First-principles data

With PBEsol, we obtain for rh-indium sesquioxide (+3% axial strain in the [0001] direction) an energy relative to the unstrained cell of 5.206 meV/atom and a uniaxial stress, positive in tension of 4.578 GPa.

Calculations on a sheet of AgP2BiSe6 (-1.5% biaxial strain in its plane) with PET-MAD-S 1.6 (machine-learned potential) yield an energy relative to the unstrained cell of 2.923 meV/atom and a mean in-plane stress, positive in tension of -0.792 N/m.

Calculations on HgZn3Se2Te2 (space group P3m1) (-3% biaxial strain in the (0001) plane) with PET-OMAD-S (machine-learned potential) yield an energy relative to the unstrained cell of 13.88 meV/atom and a mean in-plane stress, positive in tension of -2.840 GPa.

Calculations on PtSnS2Se2 (space group Pm, No. 6) (biaxially strained by +1.5% in the (001) plane) with PBE+D3(BJ) yield an energy relative to the unstrained cell of 4.073 meV/atom and a mean in-plane stress, positive in tension of 1.967 GPa.

With LDA, we obtain for BiCoZr (space group F-43m, No. 216) (+1.5% strain along [110], no Poisson relaxation) an energy relative to the unstrained cell of 3.188 meV/atom and a uniaxial stress, positive in tension of 3.455 GPa.

With CHGNet 0.3.0 (machine-learned potential), we obtain for Ga5P3As2 (space group R3m) (+1% uniaxial strain along [0001]) an energy relative to the unstrained cell of 0.428 meV/atom and a uniaxial stress, positive in tension of 0.617 GPa.

With PBE, we obtain for Cd5S2SeTe2 (space group I-4m2, No. 119) (-1.2% axial strain in the [001] direction) an energy relative to the unstrained cell of 0.330 meV/atom and a uniaxial stress, positive in tension of -0.301 GPa.

Calculations on TaNbP2 (space group Pc) (-1% biaxial strain in the (001) plane) with PET-OMat-S+D3(BJ) (machine-learned potential) yield an energy relative to the unstrained cell of 3.743 meV/atom and a mean in-plane stress, positive in tension of -4.002 GPa.

Calculations on SnSiGe2O8 (space group P2/m, No. 10) (+1.12% [001]/[010] shear strain) with PET-MAD-S 1.6 (machine-learned potential) yield an energy relative to the unstrained cell of 0.554 meV/atom and a shear stress of 1.649 GPa.

With PBE+D3(BJ), we obtain for Au2WS4 (space group P-42m) (+3% uniaxial strain along [110]) an energy relative to the unstrained cell of 2.958 meV/atom and a uniaxial stress, positive in tension of 1.361 GPa.

Calculations on PtZrSi (space group Pnma, No. 62) (biaxially strained by +1.5% in the (001) plane) with MACE-MPA-0 (machine-learned potential) yield an energy relative to the unstrained cell of 7.188 meV/atom and a mean in-plane stress, positive in tension of 4.470 GPa.

With PBE, we obtain for pilsenite (Bi4Te3) (+3% equibiaxial strain in (0001), other strain components zero) an energy relative to the unstrained cell of 15.43 meV/atom and a mean in-plane stress, positive in tension of 2.152 GPa.

Calculations on tetragonal copper cadmium germanium selenide (+1.5% equibiaxial strain in (110), other strain components zero) with PBEsol yield an energy relative to the unstrained cell of 4.420 meV/atom and a mean in-plane stress, positive in tension of 2.121 GPa.

With SevenNet-l3i5 (machine-learned potential), we obtain for PdNi7Ge7Si (space group Pm) (+0.8% biaxial strain in the (001) plane) an energy relative to the unstrained cell of 0.680 meV/atom and a mean in-plane stress, positive in tension of 0.986 GPa.

Calculations on Ti2ZrN3 (space group C2/m, No. 12) (biaxially strained by -1.2% in the (010) plane) with CHGNet 0.3.0 (machine-learned potential) yield an energy relative to the unstrained cell of 2.525 meV/atom and a mean in-plane stress, positive in tension of -3.291 GPa.

Calculations on high tridymite (silicon dioxide) (+1.2% axial strain in the [11-20] direction) with r2SCAN yield an energy relative to the unstrained cell of 1.115 meV/atom and a uniaxial stress, positive in tension of 1.926 GPa.

Calculations on ZnHg4Se5 (space group R3m, No. 160) (+1% axial strain in the [0001] direction) with PBEsol yield an energy relative to the unstrained cell of 0.539 meV/atom and a uniaxial stress, positive in tension of 0.646 GPa.

With PET-MAD-S 1.6 (machine-learned potential), we obtain for Ca3PbF8 (space group P4/mmm) (+3.6% shear strain between [110] and [001]) an energy relative to the unstrained cell of 1.804 meV/atom and a shear stress of 1.089 GPa.

Calculations on cubic MoZnSr2O6 (+1% axial strain in the [001] direction) with LDA yield an energy relative to the unstrained cell of 0.590 meV/atom and a uniaxial stress, positive in tension of 1.684 GPa.

Calculations on Co3Rh3ScP4 (space group Pm, No. 6) (-3.6% strain along [010], no Poisson relaxation) with PBEsol (remark: doubtful) yield an energy relative to the unstrained cell of 18.66 meV/atom.

Calculations on cooperite (platinum monosulfide) (+1.5% equibiaxial strain in (001), other strain components zero) with PBE yield an energy relative to the unstrained cell of 6.272 meV/atom and a mean in-plane stress, positive in tension of 3.491 GPa.

Calculations on hafnium monocarbide (space group P63mc, No. 186) (biaxially strained by -0.5% in the (0001) plane) with PBE yield an energy relative to the unstrained cell of 0.346 meV/atom and a mean in-plane stress, positive in tension of -0.702 GPa.

With PET-OMat-S (machine-learned potential), we obtain for a sheet of MoWSe4 (+3.6% in-plane uniaxial strain perpendicular to the shortest lattice vector, other dimensions fixed) an energy relative to the unstrained cell of 12.54 meV/atom and a uniaxial stress, positive in tension of 3.420 N/m.

Calculations on MoBaS3 (space group P63/mmc, No. 194) (+1.6% equibiaxial strain in (11-20), other strain components zero) with SevenNet-l3i5 (machine-learned potential) yield an energy relative to the unstrained cell of 3.891 meV/atom and a mean in-plane stress, positive in tension of 1.600 GPa.